Calculated properties

At the Stillinger-Weber (force field) level, Cd4S3Se (P3m1) shows a volume of 25.5 Å³/atom.
At the DFT (LDA) level, AlAuGa (#119) (biaxially strained by +4.5% in the (001) plane) shows a density of states within about 0.4 eV of the Fermi level of 0.298 states/eV per atom.
At the HSE06@PBE level, PbSSeSn (#160) shows a calculated band gap of 0.18 eV.
According to HSE06@PBE, ordered Hf0.75Zr0.25O2 (#121) has a calculated widest gap near the Fermi level of 6.381 eV and a calculated gap between filled and empty levels of 6.381 eV.
At the PBE+D3(BJ) level, a neutral aluminum antisite on the selenium site in ordered AlSe0.5S0.5 (#187) (periodic cell with 32 atoms) shows a mean outward shift of the defect site's first shell of neighbours of 0.337 Å and a largest shift of a host atom of 0.414 Å.
At the PET-MAD-S 1.6 (machine-learned potential) level, anti-rutile NTi2(001) (7.6 Å thin film) shows a surface energy of 2.93 J/m2.
According to DFT-PBE, ilmenite-type MgSnO3 (R-3) has a calculated widest gap near the Fermi level of 2.714 eV and a calculated gap between filled and empty levels of 2.714 eV. In the lab, MgSnO3 (phase not stated) shows an optical gap of 3.38 eV (film, direct allowed, spray-deposited from 1:1 Mg:Sn solution, annealed at 500 C, Tauc plot).
At the WC level, a 2D slab of PtS4Sn (remark: doubtful: it includes the strain energy of another functional's geometry) shows an energy of formation of -0.48 eV/atom.
At the hybrid DFT (HSE06) level, a 2D slab of PtSe4Zr shows an electron affinity of 4.59 eV.
At the DFT (r2SCAN) level, ordered Si0.5Ge2.5N4 (#82) (remark: doubtful: it includes the strain energy of another functional's geometry) shows an energy of mixing from Si3N4 and Ge3N4 in the I-43d structure of 3.899 meV/atom.
At the r²SCAN+D3(BJ) level, Au shows a density of states within about 0.2 eV of the Fermi level of 0.271 states/eV per atom and a mean Fermi velocity of 14.22 10⁵ m/s.
At the DFT (LDA) level, orthorhombic MnP shows a net moment of 0.65 μB/atom. As measured, it has a saturation moment per atom of 0.6 μB (low-temperature saturation value).
According to DFT-PBEsol, AgCa(100) (#63) (6.1 Å thin film) has a surface energy of 0.77 J/m2.
At the HSE06@PBE level, a neutral oxygen interstitial defect in beta-N4Si3 (periodic cell with 28 atoms) shows a calculated widest gap near the Fermi level of 5.340 eV and a calculated gap between filled and empty levels of 5.340 eV. In the lab, undoped N4Si3 (amorphous) shows a band gap of 5.0 eV (approximate value).
According to PW91, a thin (100)-oriented layer of MoO2 (~9 Å thick) has a density of states within about 0.2 eV of the Fermi level of 0.722 states/eV per atom, a spin polarisation near the Fermi level of -10.61 % and a largest spin moment on one atom of 1.407 μB.
At the PET-MAD-S 1.6 (machine-learned potential) level, zirconium substituting for niobium in Al10NbW (#149) (1 in every 4 substituted) shows a substitution energy of 0.13 eV.
According to DFT (r2SCAN), zinc substituting for gallium (site 2 of 3) in ordered Ga1.5Al0.5O3 (#8) (16.7% Zn doping) has a net spin moment of the cell of 1 μB and a largest spin moment on one atom of 0.156 μB.
According to DFT (r2SCAN), hcp Pd(10-10) (9.4 Å thin film) (remark: doubtful: it includes the strain energy of another functional's geometry) has a surface energy of 1.50 J/m2. As measured, Pd (fcc, Fm-3m) has a mean surface energy of 2.1 J/m².
At the DFT-PBE level, a neutral indium antisite on the gallium site (site 1 of 2) in ordered In0.5Ga0.5Te (#10) (periodic cell with 24 atoms) shows a mean outward shift of the defect site's first shell of neighbours of 0.051 Å and a largest shift of a host atom of 0.090 Å.
According to DFT-PBEsol, C3Ge2Si4Sn(11-20) (#160) (5.3 Å thin film) has a density of states within about 0.2 eV of the Fermi level of 0.231 states/eV per atom.
At the MACE-MPA-0 (machine-learned potential) level, zirconium substituting for tungsten in Hf2N6Nb3W (#156) (1 in every 4 substituted) shows a substitution energy of -3.81 eV.
According to GLLB-SC, ordered GeSe0.25S0.75 (#160) has a hole mass (harmonic mean over directions) of 0.420 m_e.
According to PET-OMAD-S (machine-learned potential), GeRuSc (#189) has an energy of formation of -0.83 eV/atom.
According to rev-vdW-DF2, a neutral S vacancy (site 5 of 6) in W3MoS6Se2 (Cm) (36-atom cell, from the pure elements) (remark: doubtful: it includes the strain energy of another functional's geometry) has a defect formation energy of 3.19 eV.